PBE0-D3(BJ)//ωB97X-D3(BJ) predicts that gaseous OsMe4⁻ (doublet, anion of: tetramethylosmium) has a quartet–doublet electronic energy gap (E_Q − E_D) of 0.35 eV.
r²SCAN-D4//ωB97X-D3(BJ) gives gaseous Ti(NMe2)(OH)⁻ (doublet, anion of: (dimethylamido)(hydroxo)titanium) a quartet–doublet electronic energy gap (E_Q − E_D) of 0.21 eV.